Computed values

Within DFT (r2SCAN), Nb2VS4 in Pnnm is found to have a maximum local magnetic moment of 2.11 μ_B, a saturation magnetic polarisation Js of 0.00 T, a magnitude of the spin polarization at the Fermi level of 0.00 % and an energy of the lowest non-ferromagnetic order relative to the ferromagnetic state of -134 meV per magnetic atom.
Hf15Ti7WMoO48 in Cmm2 was studied in r2SCANh (remark: the magnetic order is undecided), where its maximum local magnetic moment equals 1.60 μ_B and its saturation magnetic polarisation Js equals 0.03 T.